With r2SCAN+D3(BJ), we obtain for a S(Se)⁰ center (site 3 of 3) in ordered In0.75Ga0.25Se0.75S0.25 (#156) (32 atoms per supercell) a mean outward NN displacement Δr around the defect of -0.028 Å and a largest atomic shift in the host crystal of 0.028 Å.

With DFT-PBEsol, we obtain for MoIr3 (#221) a DOS within ~0.2 eV of EF of 0.779 states/eV per atom and an average vF of 4.679 10⁵ m/s.

With DFT-PBE, we obtain for the (100) surface of MnFeGe4 (I422) (8.9 Å film) a workfunction of 4.50 eV.

Calculations on a Sn(As) center (next to 4 Al) in ordered In0.5Al0.5As0.5Sb0.5 (#156) (11.1% Sn doping) with r2SCANh (remark: doubtful: a missing or small moment may come from starting with too little spin, or none) yield a cell spin magnetic moment of 0.000 μB and a largest local magnetic moment (spin contribution) of 0.000 μB.

With DFT-PBEsol, we obtain for a freestanding sheet of ordered In0.5Ga0.5Se an E_vac − E_VBM of 5.37 eV.

Calculations on Si4Ge3C (#215) with DFT-PBE yield a DOS within ~0.4 eV of EF of 0.088 states/eV per atom.

Calculations on a freestanding sheet of ordered Sb2Se1.25S0.25Te1.5 (#1) (1L) with PBE+D3(BJ) (remark: doubtful) yield a conduction band minimum below the vacuum level of 4.70 eV.

With DFT-PBEsol, we obtain for a (11-20) slab of ZrSiC2 (#186) (film thickness 4.9 Å) a workfunction of 3.56 eV.

With DFT-PBEsol, we obtain for PbSi3C4 (#156) a frequency of the lowest Γ-point optical mode (negative values denote imaginary frequencies) of 85.05 1/cm.

Calculations on a (100) slab of ordered PdGe0.5Si0.5 (#4) (film thickness 4.9 Å) with DFT-r2SCAN yield a workfunction of 4.53 eV.

With PBE+D3(BJ), we obtain for a freestanding sheet of ordered W0.5Mo0.5Se2 (#12) (1L) an average nearest-neighbor distance of 2.534 Å, a separation of the outermost nuclei along the surface normal of 3.364 Å, a lattice parameter a of 3.285 Å and a b lattice parameter of 5.692 Å.

With RPBE, we obtain for ordered Hf0.25Ti0.75N (#65) a DOS within ~0.4 eV of EF of 0.416 states/eV per atom.

With DFT (LDA), we obtain for a (100) slab of Sn2ZnO3 (#12) (film thickness 13.3 Å) (remark: doubtful: it includes the strain energy of another functional's geometry) a γ_surf of 0.62 J/m².

Calculations on the (010) surface of RuRhCoAl3 (Amm2) (6.2 Å film) with DFT-r2SCAN yield a γ_surf of 2.46 J/m².

Calculations on PdNiGe2 (#11) with MACE-MPA-0 (machine-learned potential) yield a G_VRH of 42.31 GPa and a modulus of elasticity (Hill average) of 113.0 GPa.

With r2SCAN+D3(BJ), we obtain for a (11-20) slab of CuZnSe2 (#160) (film thickness 4.0 Å) (remark: doubtful: it includes the strain energy of another functional's geometry) a γ_surf of 0.55 J/m².

Calculations on NaSbSSe (R3m) with DFT-PBE yield an electron effective mass of 0.20 m_e.

Calculations on the (010) surface of Sb2SeTe2 (Pm) (14.7 Å film) with rSCAN yield an E_vac − E_VBM of 5.09 eV.

With HSE06@PBE, we obtain for a freestanding sheet of AlIn2Se2S a computed electronic band gap of 2.65 eV.

With WC, we obtain for a (001) slab of rutile ruthenium oxide (film thickness 7.7 Å) (remark: doubtful: it includes the strain energy of another functional's geometry) a γ_surf of 2.02 J/m².

Calculations on a (010) slab of B3AlP2As2 (#8) (film thickness 8.5 Å) with DFT-PBE yield an E_vac − E_VBM of 5.14 eV.

With DFT-r2SCAN, we obtain for a N(O) center (site 10 of 10) in Ta3VO10 (#6) (5% N doping) a cell spin magnetic moment of 1 μB and a largest local magnetic moment (spin contribution) of 0.614 μB.

Calculations on a (001) slab of NaBiF6 (sodium hexafluorobismuthate) (#225) (film thickness 4.3 Å) with HSE06@PBE yield an E_vac − E_VBM of 11.66 eV.

Calculations on a (11-20) slab of rhombohedral germanium monoselenide (film thickness 21.5 Å) with DFT-r2SCAN (remark: doubtful: it includes the strain energy of another functional's geometry) yield a γ_surf of 0.25 J/m².

Calculations on TaAsP (#12) with PET-OMat-S (machine-learned potential) (remark: without LO-TO splitting) yield a highest optical phonon frequency at Γ of 334 1/cm.

With PET-OMat-S (machine-learned potential), we obtain for ordered PbS0.5Se0.5 (#166) a V/N of 28.5 Å³ per atom.

Calculations on a (11-20) slab of TaInSe2 (#187) (film thickness 10.2 Å) with DFT-PBEsol yield a DOS within ~0.2 eV of EF of 0.366 states/eV per atom.

With DFT-PBEsol, we obtain for Pb4S3Se (R-3m) a lattice parameter a of 4.209 Å and a unit cell dimension c of 41.23 Å.

Calculations on Sr2TiRuO6 (#123) with DFT-HSE06 yield a largest local magnetic moment (spin contribution) of 1.445 μB.

With DFT-PBEsol, we obtain for ordered Na0.5Li0.5Ge2N3 (#8) a computed electronic band gap of 2.54 eV.

Calculations on a (010) slab of ordered K0.6Na0.4Cl (#71) (film thickness 9.1 Å) with DFT-PBEsol yield an E_vac − E_VBM of 6.32 eV.

With DFT-r2SCAN, we obtain for an As(S) center (next to 3 Ta) in TaMoS2Se2 (#156) (1/8 substitution) (remark: doubtful: it includes the strain energy of another functional's geometry) a substitutional energy of 2.29 eV.